Calculated properties

- gas-phase reaction Bi(SiMe3)3 → Bi(SiMe3)2 + SiMe3: a collision-limit estimate on ωB97M-V//PBE0-D3(BJ) (remark: not checked against measurements) upper bound on log10(k∞/s⁻¹) at 200 °C -6.2, upper bound on log10(k∞/s⁻¹) at 300 °C -1.5, upper bound on log10(k∞/s⁻¹) at 400 °C 1.7